Simulation summary

surface reaction SiH3N(CH3)2(a) → N(CH3)2(a) + SiH3(a) on Si-terminated TaSi2(10-12) with Br preadsorbed at 7.9 atoms nm⁻², 1.53 nm² of surface per periodic cell by rev-vdW-DF2 (remark: the layer has a lower arrangement that the search missed; the saddle has no imaginary mode on a rigid slab; the surface itself rearranges; the layer rearranges into a higher form than its reference, and a lower one may exist; may include a further rebuilding of the surface; a lower path, on which other bonds change too, may exist) -> breaking N-Si bond distance at the TS 2.19 angstrom, net Bader charge of the adsorbate at the transition state -0.53 e, zero-point vibrational energy correction to the forward reaction barrier 0.03 eV
Ta (space group P42/mnm), C trapped at a vacancy, the lowest of the inequivalent Ta sites, C next to 7 Ta, host Ta displaced off the lattice sites, including the vacancy's formation, C taken from CH4 with release of H2 by r²SCAN+rVV10 on rescaled r²SCAN geometries (remark: not checked against measurements) -> dissolution energy neglecting zero-point vibrations 3.29 eV, solution energy including r2SCAN zero-point energy 2.72 eV
reaction CoCp(CO)2* → CoCp(CO)* + CO* on Co/Si-terminated CoSi(100) precovered with 5.1 CH3 per nm², 1.56 nm² of surface per periodic cell by rev-vdW-DF2 (remark: this method missed its lab check on clean surfaces' barriers) -> forward activation barrier from the adsorbed reactant 1.01 eV, ETS − E(gas-phase reactant) -0.75 eV, change in apparent activation energy relative to the clean surface, both measured from the gas phase 1.23 eV
SiHCl3 adsorbed on Si(111)-(1×1)-Cl with monolayer Cl termination of the top Si atoms, molecular adsorbate, areal density 0.87 nm⁻² by HSE06-D3//r²SCAN+rVV10 (remark: not checked against measurements) -> E_ads (negative for stable adsorption) -0.36 eV
post-reaction complex of the ligand exchange InF3 + TiCl4 → InClF2 + TiCl3F in the gas phase, singlet state by r²SCAN-D4//ωB97X-D3(BJ) (remark: not checked against measurements) -> H(298 K) − ΣH(free reactants, 298 K) -211.5 kJ/mol
Si–H bond scission by F⁻(aq) in the silicon model cluster Si(SiH3)3–H, explicit solvation by 2 further H2O, 1 mol dm⁻³ etchant, by an associative mechanism by r²SCAN-D4/SMD//B3LYP-D4 (remark: this method missed its lab check) -> Gibbs free energy of the reactant complex relative to the separated reactants at 25 °C 27.9 kJ/mol, free energy of the Si–F bond-forming transition state TS1 relative to the isolated reactants at 25 °C 52.5 kJ/mol, G_rel of the intermediate (adduct, 25 °C, separated reactants as reference) 42.5 kJ/mol, Gibbs free energy of TS2 (Si–H bond cleavage with H transfer) relative to the separated reactants at 25 °C 92.0 kJ/mol, Gibbs free energy change from the separated reactants to the product complex at 25 °C -2.9 kJ/mol
F on N's site with added H near the interface of Al2O3 on GaN(0001), interface 1 (Al2O3 on Ga-polar GaN(0001)), 0.4 Å into the GaN by r2SCAN (remark: one site in one model; this method missed its lab check) -> equilibrium O-H bond length, charge state +3 0.974 angstrom, harmonic ν(O-H) at charge state +3 3628 cm-1, fundamental O-H stretch frequency (anharmonic), charge state +3 3446 cm-1, O-D stretch frequency in the harmonic approximation, charge state +3 2641 cm-1, anharmonic fundamental O–²H stretch wavenumber, charge state +3 2544 cm-1
α-germanium, substitutional N atom adjacent to an O interstitial defect (N_{Ge}–O_{i}), at the measured lattice, charge +1, Cs symmetry, local vibrational mode: the 3rd highest of 5, shared by the defect's O and N by HSE06 -> harmonic frequency calculated in the 64-atom host supercell with one k-point 427 cm-1
zinc-blende gallium(III) phosphide (space group F-43m), Zn incorporated on the Ga sublattice adjacent to a P vacancy defect (Zn_{Ga}–Vac_{P}), charge +1, spin 1/2, about C3v symmetry, nucleus: P with 4 Ga at 2.32 to 2.39 Å, 2.32 Å from the atom with the most spin, mean of 6 alike by r²SCAN on HSE06 geometries (remark: this charge is never the stable one) -> Voronoi atomic spin population ρ 0.013 electrons
the reaction TiI4(g) + 3 SiH3CH3(g) → TiSi2(s) + SiI4(g) + 3 H2(g) + 3 CH4(g) by rev-vdW-DF2 (remark: this method missed its lab check, putting depositions too far uphill) -> ΔE_elec of reaction -0.99 eV, ΔG at 200 °C with each gas at 1 bar -2.19 eV, ΔG at 300 °C with each gas at 1 bar -2.45 eV, ΔG at 400 °C with each gas at 1 bar -2.70 eV
LaF3(0001), ligand transfer F* + Zn(CH3)2 → CH3* + ZnF(CH3), which hands CH3 to a top La atom (originally bonded to 9 F), 1.33 nm² cell by ωB97M-V//r²SCAN+rVV10 (remark: r2SCAN+rVV10 missed its lab check on barriers; a lower path may exist) -> E(TS) − E(adsorbed state) 2.03 eV, saddle-point energy relative to the separated reactants 1.29 eV, reverse activation barrier relative to the adsorbed products 0.31 eV
reaction Ru(chd)(CO)3* → Ru(cyclo[CH2CHCHCHCHCH])(CO)3* + H* on Ru(10-15), chd: 1,3-cyclohexadiene by harmonic transition-state theory on rev-vdW-DF2 (remark: this method missed its lab check on barriers; the barrier may be far too high, as the path may not begin at the reactant's lowest pose; it probably has a faster way to split) -> base-10 logarithm of the forward reaction rate constant in s⁻¹ at 200 °C 1.8, base-10 logarithm of the forward reaction rate constant in s⁻¹ at 300 °C 3.6, base-10 logarithm of the forward reaction rate constant in s⁻¹ at 400 °C 4.9
aqueous cleavage of the Si-O bond of Si-OH at a bridgehead of the cage Si(OSiH2O)3SiH (a cluster model of SiO2) by OH⁻, explicit solvation by 3 further H2O, 1 mol dm⁻³ etchant, by an associative mechanism by ωB97M-V/SMD//B3LYP-D4 (remark: this method missed its lab check) -> gas-phase electronic term ΔE‡_gas of the Gibbs energy of activation at 25 °C 57.8 kJ/mol, continuum solvation contribution to the Gibbs energy of activation at 25 °C 14.2 kJ/mol, ΔZPE term of the free-energy barrier ΔG‡ at 25 °C -7.3 kJ/mol, thermal enthalpy term in the activation free energy at 25 °C -3.6 kJ/mol, entropic contribution (−TΔS‡) to the Gibbs free energy of activation at 25 °C 8.5 kJ/mol
Si2Cl6* dissociation to SiCl2SiCl3* + Cl* on the CoSi2(110) surface exposing both Co and Si by harmonic transition-state theory on optB88-vdW//rev-vdW-DF2 (remark: the same calculation in rev-vdW-DF2 missed its lab check on barriers; DFT didn't follow the whole path) -> base-10 logarithm of the forward reaction rate constant in s⁻¹ at 200 °C 7.8, base-10 logarithm of the forward reaction rate constant in s⁻¹ at 300 °C 8.5, base-10 logarithm of the forward reaction rate constant in s⁻¹ at 400 °C 9.1, log10 of the site-normalized backward rate constant in s⁻¹ at unit coverages, 300 °C -1.0, log10 of the fraction of gas-phase collisions with the surface that lead to reaction at 300 °C -2.4
bare Ni(111) surface, surface Ni atom (bonded to 9 Ni, and to C of the adsorbate; 0.1 Å above the adsorbate-free surface's top heavy atom; one of 4 alike) beside the adsorbed product of the step CoCp(CO)2 → Co(C5H5)(CO)* + CO*, adsorbate coverage of 1.20 per nm² by PBEsol ΔSCF on r²SCAN+rVV10 geometries (remark: its lab check passed, but had no case like this; the product may have lower forms; about the mean of a spin-split line) -> Ni 2p3/2 BE shift from the substrate signal 0.04 eV
GaN(10-10) with one NH2 on each top Ga and one H on each top N, after adsorption of 6.1 HCl per nm², removal of one surface atom as GaCl3(g), simulation cell with a 0.99 nm² cross-section parallel to the surface by RPBE//r²SCAN+rVV10 (remark: not checked against measurements; an upper bound) -> E_removal (easiest site found, any ligands from the surface) 0.96 eV
corundum (aluminum oxide), Ru interstitial defect (Ru_{i}), charge +1, spin 1/2, about Ci symmetry, nucleus: Al with 6 O at 1.84 to 1.97 Å, 3.67 Å from the atom with the most spin, mean of 2 alike by HSE06 (remark: the isotropic part lacks core polarization) -> isotropic hyperfine parameter a for ²⁷Al 1.57 MHz, b(²⁷Al) = (A∥ − A_iso)/2 0.39 MHz
a-GaZnO (Ga:Zn = 1:2), Ga atom (with a share of the trapped electrons; neighbours O at 1.89, 2.01 and 2.04 Å; nearest metal Zn at 2.61 Å; 1.65 Å from the defect) at an O vacancy holding one H (charge -1; as H on metal; the missing O was bonded to 1 Ga and 3 Zn; nearest metals Ga at 1.7 Å, Zn at 1.9 Å, Zn at 2.1 Å, Zn at 2.3 Å and Ga at 3.5 Å) by LAK on r²SCAN geometries (remark: such values missed their lab check; a learned potential made the glass; metals trap two of the electrons, and in HSE06 such forms are almost never as stable as charge +1) -> gallium-71 quadrupolar coupling C_Q -28.7 MHz, η (EFG) 0.68
HfSiO4 (hafnium orthosilicate) (space group I41/amd), Ti incorporated on the Hf sublattice adjacent to a H interstitial defect (Ti_{Hf}–H_{i}), most stable geometry for each charge state by HSE06 (remark: the supercell may bias an open shell's anisotropy; not checked against measurements) -> lowest eigenvalue of the elastic dipole tensor in charge state 0 (positive for lattice expansion) -2.0 eV, intermediate principal elastic dipole component, charge 0 (sign convention: positive = expansive) 0.0 eV, largest principal value of the elastic dipole tensor in charge state 0 (positive for lattice expansion) 3.5 eV
single Ni impurity atom in H-free SiOC glass with 9% C, q = 0, mean over supercells by r2SCAN (remark: not checked against measurements; the glass is a bond-switching model) -> overall barrier to travel 10 Å from the most stable position 2.21 eV
bare Ir(111), C atom (bonded to H and 2 C, and to Ir of the surface; one of 4 alike) of intact adsorbed benzotriazole, coverage 0.98 per nm² by r²SCAN ΔSCF on r²SCAN+rVV10 geometries (remark: not checked against measurements) -> core-level C 1s binding-energy shift (relative to C bonded to H and 2 C in gaseous benzotriazole, a mean over 4 such atoms, after adding the adsorbate-free surface's work function) -0.67 eV, initial-state part of the C 1s shift (relative to C bonded to H and 2 C in gaseous benzotriazole, a mean over 4 such atoms, after adding the adsorbate-free surface's work function) 1.99 eV, final-state (screening) part of the C 1s shift (relative to C bonded to H and 2 C in gaseous benzotriazole, a mean over 4 such atoms, after adding the adsorbate-free surface's work function) -2.66 eV
beta-gallium(III) oxide (space group C2/m), Al incorporated on the Ga sublattice adjacent to Ca incorporated on the Ga sublattice (Al_{Ga}–Ca_{Ga}), charge -1, on the Ga site with 6 O at 1.94 to 2.07 Å, atom: Al with 6 O at 1.82 to 2.00 Å, part of the defect by HSE06 ΔSCF on r²SCAN geometries (remark: such values missed their lab check, which had only other elements) -> Al 2p core-level binding energy shift relative to substitutional Al on the Ga site in charge state 0 -0.57 eV
amorphous Si4O5N2, reaction Si-O + H2 → Si-H + H-O of one molecule with one Si-O bond, at one 1.62 Å bond picked as typical, with the attacked Si bonded to 3 O and 1 N, and the leaving O to 2 Si at an angle of 124° to the bond by r²SCAN on r²SCAN+rVV10 geometries (remark: not checked against measurements; a learned potential made the glass) -> energy of the unreacted molecule adjacent to the bond vs. the isolated molecule and guest-free glass 0.04 eV
GaAs (F-43m) with 6.25% of the Ga atoms replaced by Ca (1.4×10²¹ cm⁻³), neutral dopants in a periodic supercell, undoped r2SCAN lattice parameters, without SOC by TASK on r²SCAN geometries (remark: not checked against measurements) -> energy of the lowest VBM-derived level in the doped crystal relative to the undoped VBM -0.736 eV, Bloch spectral weight of the lowest level of the split VBM 8 %, energy shift upon doping of the second-lowest component of the split valence band maximum 0.095 eV, weight of the second-lowest split VBM level in the spectral function 88 %
amorphous In-Zn oxide (In:Zn = 1:2), Zn atom (bonded to 4 O at 1.92 to 2.16 Å), defect-free, quenched sample 4 by LAK on r²SCAN geometries (remark: such values missed their lab check; a learned potential made the glass) -> ⁶⁷Zn NMR quadrupolar coupling parameter C_Q 26.4 MHz
the aqueous cleavage of the Si-H bond of Si(SiH3)(OH)2-H (a cluster model of silicon) by NH2O⁻, 3 further explicit waters, etchant at 1 mol/L, associative path by LC-ωPBE-D3(BJ)/SMD//B3LYP-D4 (remark: this method missed its lab check) -> Gibbs free energy of the reactant complex relative to the separated reactants at 25 °C -24.5 kJ/mol, G_rel of the Si–O bond-forming, H-transfer transition state TS1 (25 °C, zero at separated reactants) 7.3 kJ/mol, free energy of intermediate 1 (adduct) at 25 °C with respect to the separated reactants -5.0 kJ/mol, Gibbs free energy of TS2 (Si–H bond cleavage) relative to the separated reactants at 25 °C 46.8 kJ/mol, Gibbs energy of the 2nd intermediate with respect to the infinitely separated reactants at 25 °C (bond ruptured, new group attached to the centre) 12.2 kJ/mol, ΔG(separated reactants → H-transfer TS3) at 25 °C 19.9 kJ/mol
α-quartz silicon dioxide, Ga incorporated on the Si sublattice adjacent to P incorporated on the Si sublattice (Ga_{Si}–P_{Si}), most stable geometry for each charge state by HSE06 (remark: not checked against measurements) -> relaxation volume in charge state +1 with the Fermi level at the valence band maximum -1.1 Å^3, relaxation volume in charge state +1 with the Fermi level at the conduction band minimum 15.7 Å^3
interstitial-type In defect near the boundary of non-crystalline HfO2 on non-crystalline InGaZn4O7, 4.4 Å into the amorphous InGaZn4O7 from interface 1, bonded to 5 O at charge +3 by HISS (remark: one site in one model; shallow levels aren't counted; includes a wider rearrangement of the stack; the defect moves or rebonds away from this site) -> most stable charge state over the full EF range of the a-InGaZn4O7 bandgap 3 e
monolayer H-MoTe2 on a polar monolayer of CuGaP2Se6, √3×√3 on 1×1 cells, rotated by 30°, the polar layer strained to fit, the polar layer's dipole towards H-MoTe2, which lies on its side with the Cu by rev-vdW-DF2 (remark: not checked against measurements; the polarity is only the starting one, as the polar layer doesn't keep both) -> electrostatic potential step ΔV (upper minus lower vacuum) -0.042 V
hydroxylated wurtzite ZnO(0001), with 5.6 bridging OH per nm², ordered monolayer of the silanetriol C10H7F17O3Si (O-H* + R-Si(OH)3 → O-Si(OH)2R* + H2O, R = 1H,1H,2H,2H-perfluorodecyl) by optB88-vdW on rev-vdW-DF2 geometries (remark: not checked against measurements; the polar slab has an unscreened field; the silanes aren't cross-linked; a small difference, which magnifies errors; at one density or more, protons moved, so the layer isn't quite the equation's product; at one density or more, includes a rearrangement of the surface) -> reaction energy per additional molecule as coverage goes from 2.22 to 2.77 nm⁻² (negative if favourable) -5.0 eV, reaction energy per additional molecule as coverage goes from 2.77 to 3.70 nm⁻² (negative if favourable) -1.0 eV
Zr(NMe2)4 adsorbed on bare hexagonal La2O3(0001), molecular adsorbate, areal density 0.83 nm⁻² by r²SCAN+rVV10 -> total Bader charge summed over the adsorbate atoms, net of nuclear charge -0.05 e, vacuum-level change caused by the adsorbate -0.08 eV
protolytic elimination of HF from PtF6 + CH3OH to form Pt(CH3O)F5 in the gas phase by ωB97X-D3(BJ) (remark: a species has a lower, rearranged form) -> Pt-O bond length in the first product (bond formed by the reaction) 1.99 angstrom, Mayer bond order between the newly bonded Pt and O atoms in the first product 0.63, net atomic charge of Pt in the first product by Hirshfeld partitioning 0.91 e